Simulation summary

r²SCAN+SOC predicts that a neutral Zr vacancy defect (Vac(Zr)) (next to 5 Te and 8 Zr) in monoclinic Te1 Zr2 (No. 12) (36-atom host supercell, Zr-rich regime) (remark: doubtful: it includes the strain energy of another functional's geometry) has a defect formation energy of 1.47 eV. r²SCAN gives a neutral Sc vacancy in YScRhPt (P4mm) (32-atom cell, from the pure elements) a defect formation energy of 3.32 eV. r²SCAN predicts that a neutral Bi interstitial in Ca2BiAs (P4/mmm) (32-atom cell, from the pure elements) (remark: doubtful) has a defect formation energy of 2.24 eV. PET-OMat-S (machine-learned potential) predicts that a neutral Ge vacancy defect (Vac(Ge)) (next to 1 C) in monoclinic C3 Ge4 Si3 (No. 8) (supercell size: 30 atoms, reference: pure elements) (remark: doubtful: the cell's symmetry or starting geometry may have kept it from a lower structure) has a defect formation energy of 0.32 eV.